DFT results

[rev-vdW-DF2 with HSE06 band edges] trigonal LiNbO3, Sr incorporated on the Li sublattice, μ_i = μ_i(pure element) for every species (remark: not checked against measurements): formation energy (E_F = E_g/2) = -1.58 eV, preferred defect charge q with the electron chemical potential at mid-gap = 1 e